Calculated properties

Fr2NaAlF6 (space group Fm-3m)
functional: LDA
calculated smallest direct gap: 5.941 eV

SrCaMgAsSb (space group Cmc2_1)
functional: HSE06
lattice constant a: 4.499 Å
lattice constant b: 17.16 Å
lattice constant c: 7.677 Å
density: 3.909 g/cm³
mean distance to the nearest neighbour: 2.865 Å
mean distance from Mg to its 4 nearest neighbours: 2.790 Å

RbCdSbBr2Cl4 (space group C2)
functional: PBEsol
static dielectric constant: 10.9

Y2NiAg (space group Amm2), on the lattice of Y2PtAg
functional: r2SCAN
remark: without LO-TO splitting
highest zone-center phonon frequency: 171 cm-1

Ti2TaVC4 (space group P2/m)
functional: PET-OMat-S (machine-learned potential)
remark: without LO-TO splitting
highest zone-center phonon frequency: 756 cm-1

BaIn2Ga2 (space group I4/mmm), +3.6% biaxial strain in the (110) plane
functional: r2SCAN
remark: doubtful
lowest optical phonon at the zone centre (negative if imaginary): 43.05 cm⁻¹

SrRu2GeAs (space group I4mm), +1% biaxial strain in the (001) plane
functional: r2SCAN
density of states within about 0.2 eV of the Fermi level: 0.475 states/eV per atom
energy relative to the unstrained cell: 2.695 meV/atom
mean in-plane stress, positive in tension: 2.236 GPa

CaLa2Ir (space group R3m)
functional: PET-OMat-S (machine-learned potential)
volume: 37.4 Å³/atom

silver metaborate (space group I-42d)
functional: LDA
volume: 8.9 Å³/atom

YScZnAg (space group F-43m)
functional: r2SCAN
density of states within about 0.2 eV of the Fermi level: 0.730 states/eV per atom
mean Fermi velocity: 4.395 10⁵ m/s
Drude plasma energy (mean over directions): 4.677 eV
resistivity times mean free path, ρλ (mean over directions): 11.47 10⁻¹⁶ Ω m²

Cs2ZnCl4 (space group I4/mmm)
functional: PBEsol
mean electron effective mass: 0.53 m_e

CaCdAsH (space group P6_3mc), +1.5% uniaxial strain along [11-20]
functional: HSE06
volume: 20.6 Å³/atom

Sr2TeI2 (space group P-3m1)
functional: r²SCAN+D4
volume: 42.8 Å³/atom

TaNbP2O10 (space group Amm2)
functional: PBEsol
lowest optical phonon at the zone centre (negative if imaginary): 48.44 cm⁻¹
mean electronic relative permittivity: 3.777
long-wavelength refractive index (mean over directions): 1.944

Sc5YN6 (space group P-3m1)
functional: PET-OMAD-S (machine-learned potential)
elastic constant C44: 157.3 GPa
Poisson's ratio (Hill average): 0.184
longitudinal speed of sound in a polycrystal: 9.237 km/s
transverse speed of sound in a polycrystal: 5.751 km/s
elastic Debye temperature: 832.4 K

tungsten dioxide (space group Fm-3m), +0.5% biaxial strain in the (001) plane
functional: HSE06
remark: without LO-TO splitting
highest zone-center phonon frequency: 630 cm-1

Co2AgAl2 (space group C2/m)
functional: HSEsol
remark: doubtful
volume: 13.8 Å³/atom

Zn2Ge2P3Sb (space group C2), -2.4% uniaxial strain along [010]
functional: r2SCAN
calculated smallest direct gap: 0.977 eV

LaRu2Al2B (space group P4/mmm)
functional: PBEsol
resistivity from phonons at 300 K (in the basal plane): 32.05 μΩ cm
resistivity from phonons at 300 K (along c): 18.67 μΩ cm
electron-phonon coupling constant λ: 0.209
electrons' mean free path at 300 K: 9.754 nm

LaLuNb2S8 (space group I-4)
functional: r2SCAN
remark: doubtful
mean electronic relative permittivity: 8.306
long-wavelength refractive index (mean over directions): 2.882

Zr2GaC (space group R3m)
functional: PBEsol
resistivity times mean free path, ρλ (mean over directions): 18.13 10⁻¹⁶ Ω m²
resistivity times mean free path, ρλ (in the basal plane): 13.56 10⁻¹⁶ Ω m²
resistivity times mean free path, ρλ (along c): 55.55 10⁻¹⁶ Ω m²
Poisson's ratio (Hill average): 0.230
longitudinal speed of sound in a polycrystal: 6.169 km/s
transverse speed of sound in a polycrystal: 3.652 km/s

MgTa2S6 (space group C2/m)
functional: r2SCAN
mean electron effective mass: 1.33 m_e

Sc2NbZn (space group P4/mmm), -3.6% biaxial strain in the (100) plane
functional: PBEsol
density of states within about 0.2 eV of the Fermi level: 0.923 states/eV per atom
mean Fermi velocity: 3.030 10⁵ m/s
energy relative to the unstrained cell: 25.49 meV/atom
mean in-plane stress, positive in tension: -5.760 GPa

Ga4As2BiP (space group I-4), -0.8% biaxial strain in the (110) plane
functional: r2SCAN
volume: 23.8 Å³/atom